DFT results

Q: What does DFT (r2SCAN) give for a (102)-oriented surface of CdZr2O2 (No. 139)?
A: The surface energy is 1.26 J/m².

Task: estimate the DFT (r2SCAN) result for a (102)-oriented surface of Mn3FeB2 (No. 42).
Answer: surface energy 2.56 J/m²

Q: What does DFT (r2SCAN) give for a (210)-oriented surface of Mn2RhO6 (No. 136) (remark: may be polar)?
A: The surface energy is 1.57 J/m².

Q: What does r2SCAN+rVV10 give for a (0001)-oriented surface of Sc2Be3C3 (No. 194)?
A: The surface energy is 2.01 J/m².

Task: estimate the r2SCAN+U result for the (210) surface of Ni2TiO4 (Fd-3m).
Answer: surface energy 1.73 J/m²

Q: What does DFT (r2SCAN) give for a (100)-oriented surface of Nd6Fe2Ga (No. 71)?
A: The surface energy is 0.90 J/m².

Q: What does DFT (r2SCAN) give for a (910)-oriented surface of Na4Li7Cu3SiTe9 (No. 20)?
A: The surface energy is 0.32 J/m².

Task: estimate the DFT (r2SCAN) result for a (001)-oriented surface of Ag3Cl2F (No. 139).
Answer: surface energy 0.08 J/m²

Task: estimate the DFT (r2SCAN) result for a (20-1)-oriented surface of BiPO4 (No. 15) (remark: perhaps lowered by a distortion).
Answer: surface energy 0.52 J/m²

Q: What does r2SCAN+rVV10 give for a (110)-oriented surface of Ba2HgSn (No. 225)?
A: The surface energy is 0.62 J/m².

Q: What does DFT (r2SCAN) give for the (101) surface of MnGe2 (I4/mcm)?
A: The surface energy is 0.90 J/m².

Task: estimate the r2SCAN+rVV10 result for a (001)-oriented surface of Cu3BeTe4 (No. 121).
Answer: surface energy 0.47 J/m²